zinc-blende ZnS (space group F4̄3m, no. 216), -0.8% uniaxial deformation along [111] by PET-OMAD-S (machine-learned potential) => strain-induced change in total energy 0.445 meV per atom, applied uniaxial stress (σ > 0 for tension) -0.930 GPa